DFT results

When CdHgSSe (space group P3m1) (+2% biaxial strain in the (0001) plane) is calculated with Stillinger-Weber (force field), the ΔE vs. the undeformed cell is 7.019 meV/atom and the mean biaxial stress (tension positive) is 2.080 GPa.
When Si<sub>11</sub>C (space group #6) ((001) biaxial strain, ε = +1%) is calculated with GFN1-xTB (tight binding), the ΔE vs. the undeformed cell is 1.989 meV/atom and the mean biaxial stress (tension positive) is 1.669 GPa.
When Ti<sub>3</sub>CN<sub>2</sub> (space group #71) ((010) biaxial strain, ε = -1.2%) is calculated with GFN1-xTB (tight binding), the ΔE vs. the undeformed cell is 3.511 meV/atom and the mean biaxial stress (tension positive) is -5.326 GPa.
We ran PET-OMAD-S (machine-learned potential) on caesium (space group #229) (ε_[001] = -1.6%, uniaxial) and found that its ΔE vs. the undeformed cell is -0.089 meV/atom and its longitudinal stress in uniaxial tension (+) or compression (−) is 0.128 GPa.
When Hf2ZrS6 (space group C2/m) (+0.5% biaxial strain in the (001) plane) is calculated with PET-OMAD-S+D3(BJ) (machine-learned potential), the ΔE vs. the undeformed cell is 0.445 meV/atom and the mean biaxial stress (tension positive) is 0.736 GPa.
When MoSSe (space group #187) ((0001) plane strained biaxially by +1.6%, remaining dimensions unchanged) is calculated with GFN1-xTB (tight binding) (remark: doubtful: it relaxed to a cell whose proportions differ from the given one's by over 8%), the ΔE vs. the undeformed cell is 5.116 meV/atom and the mean biaxial stress (tension positive) is 2.606 GPa.
When WMoSe<sub>4</sub> (space group #187) ((0001) biaxial strain, ε = -2%) is calculated with rev-vdW-DF2, the ΔE vs. the undeformed cell is 12.11 meV/atom and the mean biaxial stress (tension positive) is -4.741 GPa.
We ran optB88-vdW on InAlPSb (space group #25) (ε_[100] = +2.25%, uniaxial) and found that its ΔE vs. the undeformed cell is 3.398 meV/atom and its longitudinal stress in uniaxial tension (+) or compression (−) is 1.677 GPa.